Calculated properties

GaRuNiTi (space group F-43m, cubic) was studied in r2SCAN, where its real part of the relative permittivity at 633 nm equals 12 and its imaginary permittivity ε″ at 633 nm equals 20.
CoFeHfB2 (space group I-4m2, tetragonal) was studied in r2SCAN, where its average on-site plus induced spin moment μs per Fe equals 2.24 μ_B and its average on-site plus induced spin moment μs per Co equals 0.86 μ_B.